Simulation summary

r2SCAN+U predicts that VLuO3 (Pnma, #62) has a shear modulus of 95 GPa and a Young's modulus of 248 GPa.